crystal  symmetry  theory  remark  electron effective mass [m_e]
cubic Li1 Pt1 Sc1 Si1  F-43m, #216  WC  doubtful  0.92
cubic Au4 Ga3 Hf4 In1  P-43m, #215  r2SCAN  -  0.40
orthorhombic Se1 Sr4 Te3  Cmmm, #65  r2SCAN  doubtful  0.36
trigonal Ga1 I1 O6 Si1  P312, #149  LDA  -  0.50
orthorhombic Cd1 I4 Na2  Cmmm, #65  r2SCAN+D4  -  0.55
rhombohedral Cd3 S1 Se4 Zn2  R3m, #160  HSE06  -  0.13
ScLiTe2  R3m  PBEsol  -  0.67
Na2Li2SnO4  C2/m  PBEsol  -  0.38
rhombohedral Hg1 Mg2 Te5 Zn2  R3m, #160  MVS  -  0.18
orthorhombic At3 Br1 N4 Zr4  Fmm2, #42  optB88-vdW  -  0.42
Rb2H2SSe  Pm  PBEsol  -  0.35
PbZn3STe3  R3m  HLE17  -  0.74